DFT results

DFT (LDA) run on BAl2P2As [P3m1, trigonal] finished: CBM effective mass = 0.33 m_0
DFT-PBEsol run on Ca2SbH [P4/nmm, tetragonal] finished: CBM effective mass = 0.48 m_0
DFT-r2SCAN run on BeZn3S4 [P3m1] finished: CBM effective mass = 0.23 m_0
DFT-PBEsol run on CsKLi4AsP [Pmm2] finished: CBM effective mass = 0.26 m_0